DFT results

DFT (r2SCAN) predicts that CaRh2Bi2 (space group P21/m) has an ε′(633 nm) of -5.2 and an absorptive part ε2 of the complex permittivity for 633 nm light of 14.

DFT (r2SCAN) gives Ho2RuB6 (space group Pbam) an ε′(633 nm) of 14 and an absorptive part ε2 of the complex permittivity for 633 nm light of 18.

DFT (r2SCAN) gives hexagonal LaAuPb (space group P6₃/mmc) an ε′(633 nm) of -0.08 and an absorptive part ε2 of the complex permittivity for 633 nm light of 18.

DFT (r2SCAN) predicts that tetragonal Sr₂Sc₂Si₂O (space group I4/mmm) has an ε′(633 nm) of 5.3 and an absorptive part ε2 of the complex permittivity for 633 nm light of 10.

DFT (r2SCAN) predicts that hexagonal Y₃Rh₉Sn₃Ge₂ (space group P6̄2m) has an ε′(633 nm) of -0.96 and an absorptive part ε2 of the complex permittivity for 633 nm light of 21.

DFT (r2SCAN) predicts that orthorhombic TiWGe (space group Pnma) has an ε′(633 nm) of 5.5 and an absorptive part ε2 of the complex permittivity for 633 nm light of 24.

DFT (r2SCAN) gives cubic Yb₃TlN (space group Pm3̄m) an ε′(633 nm) of 7.0 and an absorptive part ε2 of the complex permittivity for 633 nm light of 8.8.

DFT (r2SCAN) gives TiW (space group Pmmn) an ε′(633 nm) of -0.04 and an absorptive part ε2 of the complex permittivity for 633 nm light of 20.